{"compound": "Al substituting for Ni at the (110) twin boundary in MnP-type NiSi", "system": "most stable site, one solute atom per 0.68 nm²", "method": "DFT (r2SCAN)", "shortest Al-Si distance from the solute [Å]": 2.46, "shortest Al-Ni distance from the solute [Å]": 2.53, "Bader charge of the Al solute [e]": 2.08, "Voronoi volume of the Al solute [Å³]": 13.0}
{"compound": "O3 on the bare (001) surface of TiSi2 in the C54 structure", "system": "coverage 0.64 per nm², reacted: split into 3 × O (on Si and Ti), 2 O-O bonds opened", "method": "r²SCAN+rVV10", "remark": "may include a relaxation of the slab itself; the thin slab distorts; the surface is metastable, as it has a lower form", "nonlocal dispersion term of the adsorption energy [eV]": -0.11}
{"compound": "amorphous ternary oxide containing indium and gallium in a mole ratio of 1 to 1", "system": "O atom (neighbours In at 2.17 Å (which has 5 O), In at 2.18 Å (4 O), In at 2.25 Å (6 O), In at 2.51 Å (6 O); 2.57 Å from the defect) at an O vacancy holding one H (charge +1; as H on metal; the missing O was bonded to 3 In; nearest metals In at 2.0 Å, In at 2.1 Å, In at 2.5 Å, Ga at 3.2 Å and In at 3.5 Å)", "method": "HSE06 ΔSCF on r²SCAN geometries", "remark": "not checked against measurements; a learned potential made the glass; without the cell's charged background, about 0.2 eV higher per unit of positive charge", "core-level O 1s binding-energy shift (relative to its element's mean in the defect-free film) [eV]": 0.07}
{"compound": "gas-phase ion-pair formation e⁻ + HfF2(NMe2) → HfF(NMe2)⁺ + F⁻ + e⁻", "method": "B2GP-PLYP-D3(BJ)//ωB97X-D3(BJ)", "remark": "not checked against measurements", "thermochemical threshold energy at 0 K [eV]": 9.84}
{"compound": "a 3-atom Mg cluster on bare cubic TaN(100), distorted", "system": "unreacted with the surface", "method": "RPBE", "remark": "the same calculation in r2SCAN+rVV10 missed its lab check; a soft, vacancy-free slab, unlike the real crystal", "energy of the heaped or upright form less the flat-lying form [eV]": 0.88}
{"compound": "methylated amorphous SiO2 as a model for SiOCH, with 2.8 Si–CH3 nm⁻² and 1.4 OH nm⁻²", "system": "reaction Ru(tmm)(CO)3 → Ru(tmm)(CO)2* + CO (Ru(tmm)(CO)3 = tricarbonyl(trimethylenemethane)ruthenium) at a full inhibitor layer of methanesulfonic acid (bound by MeSO3H + OH* → CH3SO3* + H2O; 0.7 per nm²), 1.45 nm² periodic slab, gas held at 10 Pa", "method": "transition-state theory on r²SCAN+rVV10", "remark": "not checked against measurements; one patch of a glass that a learned potential made; the slab may have a lower form; with estimated vibrations", "log10 of the rate constant of desorption of the gaseous product in s⁻¹ (250 °C)": 12.2, "log10 of the reaction probability per collision (250 °C)": -18.3}
{"compound": "Ge", "space_group": "No. 227", "system": "ordered substitutional alloy with Mg occupying 1/16 of the Ge sites, cell formula Ge15Mg, SG F-43m, charge 0, shear plane (111), shear direction [11-2], other σij = 0", "method": "DFT (r2SCAN)", "strain normal to the plane (at 1.4% shear strain) [%]": 0.0, "strain normal to the plane (at 3.5% shear strain) [%]": 0.0, "strain normal to the plane (at 7% shear strain) [%]": 0.0, "strain normal to the plane (at 10.5% shear strain) [%]": 0.0, "strain normal to the plane (at 14% shear strain) [%]": 0.0, "strain normal to the plane (at 17.5% shear strain) [%]": 0.0}
{"compound": "reaction of H3O⁺(aq) with the SiBN model cluster Si(NH2)3-NHBH2 that hydrolyzes the Si–N bond", "system": "extra explicit waters: 3, etchant: 1 M, mechanism: associative", "method": "LC-ωPBE-D3(BJ)/SMD//B3LYP-D4", "remark": "this method missed its lab check", "Gibbs energy of the reactant complex relative to the separated reactants (25 °C) [kJ/mol]": -20.4, "Gibbs energy of the first transition state relative to the separated reactants (Si-O forms, 25 °C) [kJ/mol]": 0.1, "Gibbs energy of the first intermediate relative to the separated reactants (adduct, 25 °C) [kJ/mol]": -30.5, "Gibbs energy of the second transition state relative to the separated reactants (3 H transfers, 25 °C) [kJ/mol]": -7.7, "Gibbs energy of the second intermediate relative to the separated reactants (adduct, 25 °C) [kJ/mol]": -81.5, "Gibbs energy of the third transition state relative to the separated reactants (Si-O forms and 2 H transfers, 25 °C) [kJ/mol]": -24.4}
{"compound": "dissociative attachment of a free electron to Si2H3 (gas phase, products SiHSiH⁻ and H)", "system": "parent molecule: disilenyl radical", "method": "r²SCAN-D4//ωB97X-D3(BJ)", "remark": "not checked against measurements", "thermochemical threshold energy at 0 K [eV]": 0.99}
{"compound": "elementary step CH2* → CH* + H* at the Al/Rh-terminated (110) surface of RhAl", "method": "harmonic transition-state theory on optB88-vdW//rev-vdW-DF2", "remark": "the same calculation in rev-vdW-DF2 missed its lab check on barriers", "log10 of the forward rate constant in s⁻¹ (200 °C)": 7.2, "log10 of the forward rate constant in s⁻¹ (300 °C)": 8.2, "log10 of the forward rate constant in s⁻¹ (400 °C)": 9.0, "log10 of the backward rate constant in s⁻¹ (300 °C, per site at unit coverages)": 7.0}
{"compound": "amorphous InGaZnO4 (cooled at 270 K/ps)", "system": "Zn atom (bonded to 5 O; 3.07 Å from the defect) at an O vacancy holding one H (charge -1; as H on metal; the missing O was bonded to 2 In, 1 Ga and 1 Zn; nearest metals Zn at 1.8 Å, In at 1.8 Å, Ga at 1.9 Å, In at 2.7 Å and Ga at 3.3 Å)", "method": "DFT (r2SCAN)", "remark": "not checked against measurements; a learned potential made the glass; it may ionize in a larger cell; metals trap two of the electrons, and in HSE06 such forms are almost never as stable as charge +1; includes a lasting rearrangement of the glass; without the cell's charged background, about 0.2 eV higher per unit of positive charge; with the core hole its sign may differ", "initial-state Zn 1s binding-energy shift (relative to its element's mean in the defect-free film) [eV]": -0.30, "initial-state Zn 1s binding-energy shift (relative to the same atom without the defect) [eV]": -0.21}
{"compound": "Si", "space_group": "No. 227", "system": "90° Shockley partial dislocation with an N interstitial, Burgers vector 1/6⟨112⟩, line along ⟨110⟩, glide plane (111), core structure: glide set, with the single-period reconstruction, one defect per 15.4 Å of line", "method": "dielectric-dependent r²SCAN hybrid on r²SCAN geometries", "remark": "the same calculation in r2SCAN missed its lab check", "binding energy to the dislocation (positive if they attract, charge 0) [eV]": 2.30}